First-principles data

Q: What does r²SCAN give for Ir$_{2}$SnTeTi$_{2}$ (I$\bar{4}$2d)?
A: The enthalpy of formation is -0.82 eV/atom.

Task: estimate the r²SCAN+U result for Mg6ZnVO8 (P4/mmm).
Answer: enthalpy of formation -2.74 eV/atom

Q: What does rev-vdW-DF2 give for PaS$_{4}$Sc (C2/m)?
A: The enthalpy of formation is -1.75 eV/atom.

Task: estimate the r²SCAN result for La$_{2}$N$_{4}$W (Aea2).
Answer: enthalpy of formation -1.36 eV/atom